Computed values

Crystal  Space group  Case  Method  Remark  Result
single Nb atom on suspended single-layer GaS with one V_S in the top face  -  -  RPBE on r2SCAN+rVV10 geometries  the same calculation in r2SCAN+rVV10 missed its lab check; the atom pulls one of the sheet's from its place  binding energy (at its deepest site, against the free atom, positive if bound) 4.82 eV; energy relative to the free atom (at the transition state for passing through) -1.99 eV; energy relative to an adatom on the pristine sheet (at its deepest site) -3.74 eV; energy relative to an adatom on the pristine sheet (at the transition state for passing through) -0.92 eV
single Fe atom on freestanding pristine monolayer 1T-PtS$_{2}$  -  -  RPBE on r2SCAN+rVV10 geometries  the same calculation in r2SCAN+rVV10 missed its lab check  binding energy (at its deepest site, against the free atom, positive if bound) 2.57 eV; energy relative to the free atom (at the transition state for passing through) -0.72 eV
Al  Fm-3m  F-O pair (F off-centre on a vacant Al site and interstitial O), 108-site supercell, 2.33 Å apart, sharing 2 host neighbours, F beside 3 Al, O beside 4 Al  r2SCAN  not checked against measurements; may include binding to the vacancy beside F; the interaction reaches far, so further shells and periodic images may matter  binding energy (positive if they attract) 0.353 eV
hexagonal elemental ruthenium  P6$_{3}$/mmc  substitutional Al-Al pair on Ru sites, supercell of 96 sites, relaxed pair distance 5.05 Å, unrelaxed 5.06 Å, 1 shared host neighbour  RPBE on rescaled r2SCAN geometries  the same calculation in r2SCAN missed its lab check on indium's pairs in Cu and Ag; the interaction reaches far, so further shells and periodic images may matter  binding energy (positive if they attract) 0.085 eV
one Al atom on free-standing monolayer 1H-WSe2 with a vacancy of one W and three of its Se neighbours (cut from the upper face)  -  -  HSE06+rVV10 on r2SCAN+rVV10 geometries  the same calculation in r2SCAN+rVV10 missed its lab check  binding energy (at its deepest site, against the free atom, positive if bound) 4.46 eV; energy relative to the free atom (at the transition state for passing through) -2.73 eV; energy relative to an adatom on the pristine sheet (at its deepest site) -3.43 eV; energy relative to an adatom on the pristine sheet (at the transition state for passing through) -1.70 eV
single W atom on freestanding 1H-MoSe$_{2}$ monolayer with one Se vacancy in the top Se layer  -  -  RPBE on r2SCAN+rVV10 geometries  the same calculation in r2SCAN+rVV10 missed its lab check; a lower state that displaces an atom of the sheet isn't counted  binding energy (at its deepest site, against the free atom, positive if bound) 4.21 eV; energy relative to an adatom on the pristine sheet (at its deepest site) -3.23 eV
one Ga atom on free-standing pristine monolayer 1H-WSe2  -  -  r2SCAN+rVV10  this method missed its lab check  binding energy (at its deepest site, against the free atom, positive if bound) 0.85 eV; energy relative to the free atom (at the transition state for passing through) 2.60 eV; energy relative to bulk Ga (at its deepest site) 2.18 eV; energy relative to bulk Ga (at the transition state for passing through) 5.63 eV
cubic copper  Fm-3m  substitutional-interstitial Ti-B pair (Ti on the Cu site), supercell size: 108 sites  PBEsol on rescaled r2SCAN geometries  not checked against measurements; the lone B has another site of nearly the same energy  binding energy (of the most stable configuration found, positive if they attract) 0.242 eV